Formula, Symmetry, System, Theory, Remark, Result
monoclinic Pt4 W1, "C2/m, no. 12", "Ni on the Pt site, sublattice concentration 1/24", DFT-r2SCAN, -, DOS within ~0.4 eV of EF 0.807 states/eV per atom
Mn1 Pd1 Si2 Y1, -, "thin film exposing the (100) face, ~8 Å thick, outermost Mn replaced by Re", DFT-r2SCAN, -, magnetic moment 0.33 μB per atom
KSrRhH6, F-43m, -, DFT (LDA), -, calculated band gap Eg 2.91 eV
orthorhombic Bi1 Ca1 Na3 Sb2 Sr2, "Amm2, no. 38", "neutral vacant Na site (site 2 of 2), 36-atom host supercell, chemical potentials taken from the elemental phases", DFT (LDA), doubtful: it includes the strain energy of another functional's geometry, E_form 1.63 eV
tetragonal Fe1 Ge1 Mg2 Rh4, "P4/mmm, no. 123", "neutral antisite Rh on the Mg sublattice (site 1 of 2), 32-atom host supercell, chemical potentials taken from the elemental phases", r2SCAN+rVV10, -, E_form 1.96 eV
triclinic Cd4 Mg2 S1 Se5, "P1, no. 1", -, SevenNet-0 (machine-learned potential), -, volume per atom 28.3 Å³ per atom
monoclinic Ag6 Pd2 Pt1(100) slab, "C2/m, no. 12", 16.9 Å thick film, DFT-HSE06, -, DOS within ~0.2 eV of EF 0.227 states/eV per atom
MAX-phase Mo2GaC, -, "Ru on the Mo site, sublattice concentration 1/16", r2SCAN+rVV10, -, substitutional energy 0.73 eV